Calculated properties

ordered In0.75Al0.25As in P-43m, Be(In), an ordered alloy / HSE06 (remark: not checked against measurements) / most positive stable charge 0.00 e / lowest stable charge state -1 e